LiYPtPb [F-43m, no. 216] | MS2 | cell volume per atom 19.2 Å³ per atom
Nb3Ru [Immm] | PBEsol | cell volume per atom 16.4 Å³ per atom
Ni₃Ge [P6₃/mmc, no. 194], -1.2% strain applied along the [1-100] axis | r2SCAN+rVV10 | cell volume per atom 10.9 Å³ per atom
Ga3NPSb [P3m1], at 4 GPa | HSE06 | cell volume per atom 18.9 Å³ per atom
MoMnIrGe [Imm2, no. 44] | PBEsol (remark: doubtful) | cell volume per atom 13.6 Å³ per atom
Al5P3Se3 [Pmm2] | LDA | cell volume per atom 21.7 Å³ per atom
BiSeO [I4/mmm, no. 139] | r2SCAN | cell volume per atom 20.7 Å³ per atom
AuCuGaAl [Cmme, no. 67] | PET-OMat-S (machine-learned potential) | cell volume per atom 16.2 Å³ per atom
TaNbAl₆ [P4/mmm, no. 123] | HSE06 | cell volume per atom 16.8 Å³ per atom
La₂NiZn [Amm2, no. 38], at 4.5 gigapascals | OFR2 | cell volume per atom 22.4 Å³ per atom
Mg₄Zn₃Ga [P4/mmm, no. 123] | r2SCAN | cell volume per atom 17.7 Å³ per atom
Ni4TiGe3 [Im-3m] | HSE06 | cell volume per atom 12.4 Å³ per atom